Simulation summary

- VO2(OH) (space group P21/c): r2SCAN+U+rVV10 magnetization M 0.00 Bohr magnetons per atom
- SnO (tin(II) oxide) (space group Cmcm): DFT-HSE06 computed smallest direct gap 2.14 eV, computed band gap in the presence of spin-orbit coupling 1.82 eV; vs experimental value: SnO (P4/nmm): smallest direct gap = 2.27 eV, band gap = 0.7 eV
- Mo3In (space group Pm-3n): DFT-r2SCAN volumetric mass density 10.14 g/cc, formation energy with respect to competing phases 154 meV per atom, E_coh 4.69 eV/atom, Fermi-level density of states 0.50 per eV per atom
- W(AsO3)(AsO4) (space group C2): r2SCAN+U shear elastic modulus 17 GPa, elastic modulus (E) 41 GPa
- AlTi4N4 (space group P63/mmc): DFT-r2SCAN K0 248 GPa
- Cs12Ag5BiCuTa5Te20Se4 (space group F222), Vac_{Ag}^0, Ag-rich: r2SCAN+rVV10 energy of formation 1.27 eV
- CdF2·H2O (space group C2): r2SCAN+rVV10 volumetric mass density 4.47 g/cc, E_coh 3.52 eV/atom
- Mg2HgTe3 (space group Cmc21): DFT-HSE06 computed smallest direct gap 2.19 eV